Simulation summary

When lead molybdenum fluoride (PbMoF6) (R-3) is calculated with DFT (r2SCAN) (remark: doubtful: it relaxed to a cell whose proportions differ from the given one's by over 8%), the ΔEf is -2.64 eV/atom.
When sodium molybdenum chloride (NaMoCl6) (R-3) is calculated with v2-sregTM, the electronic density of states near the Fermi level (within about 0.2 eV) is 0.621 states/eV per atom, the spin polarization near EF is 99.99 % and the largest atomic spin magnetic moment is 0.891 Bohr magnetons.
We ran DFT-PBEsol on manganese platinum germanide (Mn2PtGe) (P4/mmm) (ε_[100] = -1.2%, uniaxial) and found that its magnetic moment is 1.23 μB/atom.
We ran DFT (r2SCAN) on the Cu-Ag compound Cu2Ag (P-3m1) and found that its volume per atom is 13.5 Å3/atom.
We ran PET-OMAD-S (machine-learned potential) on the Ir-Ag-Cu compound IrAgCu2 (Pmm2) and found that its softest optical mode frequency at q = 0 (negative if unstable) is 79.32 cm⁻¹.
We ran DSH on In3GaTeS3 (Pm) and found that its calculated bandgap energy is 1.95 eV.
We ran DFT (LDA) on the Mo-Zn compound MoZn4 (Im-3m) and found that its electronic density of states near the Fermi level (within about 0.2 eV) is 0.877 states/eV per atom, its spin polarization near EF is -19.45 % and its largest atomic spin magnetic moment is 0.817 Bohr magnetons.
We ran DFT-PBEsol on hafnium carbide (Hf3C) (Immm) (fixed Ti3C cell) and found that its electronic density of states near the Fermi level (within about 0.2 eV) is 0.837 states/eV per atom and its ⟨vF⟩ is 3.279 10⁵ m/s.